Calculated properties

Formula	Space group	Theory	Remark	Longitudinal speed of sound in a polycrystal [km/s]	Transverse speed of sound in a polycrystal [km/s]	Elastic Debye temperature [K]
intermetallic YRhPtZn	#216	SevenNet-0 (machine-learned potential)	doubtful: the cell is unstable against strain in DFT	3.496	0.420	55.00
intermetallic NbV3W2	#156	GGA-PBEsol	-	5.121	2.170	298.7
intermetallic Ti2NbZn	#225	PET-OMat-S (machine-learned potential)	-	5.107	2.315	305.1
lead aluminum tantalum oxide Pb2AlTaO6	#225	SevenNet-l3i5 (machine-learned potential)	-	5.481	2.947	422.9
intermetallic Ta8Zr3Nb	#12	GGA-PBEsol	-	4.095	1.926	243.2
Sc2SnSe4	Fd-3m	PET-MAD-S 1.6 (machine-learned potential)	-	3.491	0.847	95.38
zinc platinum antimonide ZnPtSb	#216	PET-MAD-S 1.6 (machine-learned potential)	-	3.470	1.419	177.1
PbB2Se3S	#5	GGA-PBEsol	-	3.732	2.070	249.5
intermetallic IrNi5	#65	GGA-PBEsol	-	5.668	3.025	451.4
MgZrPtAg	F-43m	PET-OMAD-S (machine-learned potential)	-	4.190	1.899	245.3
intermetallic Ba4Mg3ZnAl2	#8	GGA-PBEsol	-	3.192	1.763	183.9
HgBeZn2S2Se2	#3	HISS	-	4.613	2.445	295.3
yttrium aluminum carbide Y6Al2C	#225	r²SCAN	-	5.308	3.248	363.3
TaTiW	Imma	GGA-PBEsol	-	4.673	2.206	289.4
vanadium molybdenum silicide V3MoSi2	#42	GGA-PBEsol	-	7.565	4.187	586.5
Mg2SiSe4	#227	optB88-vdW	-	5.018	2.719	317.6